Calculated properties

| Formula | System | Method | Remark | Highest H vibrational frequency in the harmonic approximation [1/cm] | H Bader charge [e] |
|---|---|---|---|---|---|
| an O vacancy holding one H in amorphous InGaZnO4 of low density (5.24 g/cm³) | charge -1, with H bonded to Ga at 1.58 Å, Zn at 2.07 Å, and 2.84 Å from the nearest O | r2SCAN meta-GGA | a learned potential made the glass; this method's wavenumbers just missed their lab check | 1792 | -0.42 |